First-principles data

## L12 TiPd3 (Pm-3m), +1.5% [111] uniaxial strain
r2SCAN results
remark: doubtful: the average over energy may be far from the value at the Fermi level itself, and can even change the other way
density of states within about 0.2 eV of the Fermi level: 0.524 states/eV per atom
mean Fermi velocity: 2.235 10⁵ m/s

## TiHgSe2 (R3m)
PET-MAD-S 1.6 (machine-learned potential) results
formation energy: -1.0 eV/atom

## InAl5N4As2 (R3), +1.6% biaxial strain in the (0001) plane
r2SCAN results
lattice constant a: 6.113 Å
lattice constant c: 17.96 Å
density: 3.906 g/cm³
mean distance to the nearest neighbour: 1.999 Å
shortest distance from N to its first shell of neighbours: 1.843 Å
longest distance from N to its first shell of neighbours: 1.953 Å

## NbOClBr2 (C2)
HSE06+D3(BJ) results
computed smallest direct gap: 3.213 eV
hole mass (harmonic mean over directions): 1.716 m_e
shear modulus (Hill average): 12.91 GPa
Young's modulus (Hill average): 31.56 GPa
Poisson's ratio (Hill average): 0.222